At the DFT (PBE) level, orthorhombic silver tantalate (Cmcm, no. 63) shows an elastic Debye temperature of 181.3 K.
According to rigid-ion Morse (force field), monoclinic MnZn2O3 (Cm, no. 8) has an elastic Debye temperature of 351.0 K.
At the GFN1-xTB (tight binding) level, monoclinic Al5PAs3Sb (Cm, no. 8) shows an elastic Debye temperature of 319.2 K.
According to DFT (PBEsol), tetragonal KPb2Br5 (I4/mcm, no. 140) has an elastic Debye temperature of 143.9 K.
According to PET-MAD-S 1.6+D3(BJ) (machine-learned potential), orthorhombic InGaAs2 (Amm2, no. 38) has an elastic Debye temperature of 274.8 K.
At the DFT (LDA) level, Al3PAs2 (I-4m2) (on the lattice of Ga3PAs2) shows an elastic Debye temperature of 434.9 K.
According to PET-MAD-S 1.6 (machine-learned potential), monoclinic Ga4P2AsSb (Cm, no. 8) has an elastic Debye temperature of 335.8 K.
According to DFT (PBE), monoclinic Ba2LaSbO6 (C2/m, no. 12) has an elastic Debye temperature of 316.9 K.
According to DFT (PBEsol), orthorhombic silicon carbide (I212121, no. 24) has an elastic Debye temperature of 921.0 K. In experiments on SiC (3C, F-43m), the Debye temperature is 1200 K (300 K).
According to DFT (PBEsol), orthorhombic WSi2O6 (C222, no. 21) has an elastic Debye temperature of 284.8 K.
According to DFT (PBEsol), trigonal CaMg2Sb2 (P-3m1, no. 164) has an elastic Debye temperature of 286.6 K.
According to DFT (PBEsol), trigonal Ga3P2As (P3m1, no. 156) has an elastic Debye temperature of 394.9 K.